{"formula": "monoclinic hafnium oxide", "sg": "P2_1/c", "case": "point defect Cu_Hf, net spin 2 μB at charge +1 and 1 μB at charge 0", "xc": "HISS", "remark": "the same atoms are lower as another defect; the spin is unsure; the host also self-traps holes; such values missed their lab check", "vertical photoionization energy (hole release from charge +1) [eV]": 2.04}